Computed values

Task: estimate the r²SCAN result for the (20-1) surface of ScRhO3 (P21/c) (remark: may be polar).
Answer: γ$_{surf}$ 2.03 J/m^2

Task: estimate the r²SCAN result for an orthorhombic HfTa$_2$Si$_6$(001) slab (C222).
Answer: γ$_{surf}$ 2.33 J/m^2

Q: What does r2SCAN+rVV10 give for a monoclinic Pt$_5$B$_2$(11$\bar{1}$) slab (C2/c)?
A: The γ$_{surf}$ is 1.95 J/m^2.

Task: estimate the r²SCAN result for a trigonal Ti$_6$Ga$_2$N(20$\bar{2}$1) slab (P$\bar{3}$m1).
Answer: γ$_{surf}$ 1.85 J/m^2

Q: What does r²SCAN give for an orthorhombic AuZnAl(101) slab (Fddd)?
A: The γ$_{surf}$ is 0.93 J/m^2.

Task: estimate the GGA-PBEsol result for a monoclinic Y$_2$Zr$_2$N$_3$(001) slab (C2/m).
Answer: γ$_{surf}$ 1.87 J/m^2

Q: What does r²SCAN give for a trigonal Mg$_4$Nb$_2$O$_9$(10$\bar{1}$1) slab (P$\bar{3}$c1)?
A: The γ$_{surf}$ is 1.34 J/m^2.

Q: What does r²SCAN give for a cubic TaNbTc$_2$(111) slab (Fm$\bar{3}$m)?
A: The γ$_{surf}$ is 3.32 J/m^2.

Q: What does r²SCAN give for an orthorhombic Nd$_3$FeO$_6$(131) slab (Cmc2$_1$) (remark: may be polar)?
A: The γ$_{surf}$ is 1.20 J/m^2.

Task: estimate the r2SCAN+rVV10 result for a hexagonal Zr$_3$Ti$_2$Ga$_3$(10$\bar{1}$1) slab (P6$_3$/mcm).
Answer: γ$_{surf}$ 2.18 J/m^2

Q: What does r²SCAN give for the (0001) surface of CaNi2Si (P63/mmc) (no spin)?
A: The γ$_{surf}$ is 1.20 J/m^2.

Q: What does r²SCAN give for an orthorhombic TiW$_3$(013) slab (Immm)?
A: The γ$_{surf}$ is 3.44 J/m^2.